First-principles data

Nb12WO33 (space group C2), +1% biaxial strain in the (100) plane, other dimensions held
functional: PBEsol
calculated smallest valence-to-conduction band gap at the same k-point: 2.134 eV